Formula; Theory; Work of separation [J/m²]; Shortest distance across [Å]; Interface dipole [eV]
LiI(100) on top of hexagonal CdS(10-10); r2SCAN+rVV10; 0.415; 2.36; -0.616